Formula  Symmetry  Case  Functional  Remark  Calculated direct gap Eg,dir [eV]  measured
AgCaPSr  F-43m  -  r2SCAN0  -  1.151  -
Al4AsP3  R3m  -1.5% biaxial strain in the (0001) plane  HSE  -  2.966  -
CdS4Se2Zn5  P3m1  -  r2SCAN+D4  -  1.352  -
rock-salt MgSe  Fm-3m  +3.6% shear strain between [110] and [001]  GLLB-SC  -  4.338  unstrained MgSe (zinc blende, F-43m): band gap = 4.05 eV (300 K)
Bi2GeTe4  R-3m  -1.5% uniaxial strain along [0001], other dimensions held  DD-PBE0+SOC  doubtful: the gap is so narrow that the bands may be crossed or inverted  0.114  unstrained Bi2GeTe4 (R-3m): band gap = 0.18 eV
CaNa2SSiTe3  Cm  -  GW (G₀W₀@r2SCAN)  -  2.400  -
InSiTe3  P-31m  -2.4% uniaxial strain along [1-100]  r²SCAN  -  0.935  -
Al2S3  C2/m  -2% biaxial strain in the (001) plane  DD-RSH-CAM  -  4.205  unstrained Al2S3 (α, P61): band gap = 4.1 eV (300 K)